optB88-vdW gives the neutral Ti vacancy ($\mathrm{V_{Ti}}$) (site 3 of 3) in HfTi$_6$SiC$_4$ [P-6m2] (48-atom cell) a DOS near E$_F$ (about ±0.4 eV) of 0.463 states/eV per atom.
DFT-LDA gives Pd10SeS [P-1] a DOS near E$_F$ (about ±0.4 eV) of 0.853 states/eV per atom.